crystal; functional; remark; VBO (Mo₀.₂₅W₀.₇₅S₂ − MoSe₂) [eV]
MoSe₂/Mo₀.₂₅W₀.₇₅S₂ bilayer; r²SCAN+rVV10 with HSE06 band edges; this method failed a lab check: barrier for holes; -0.338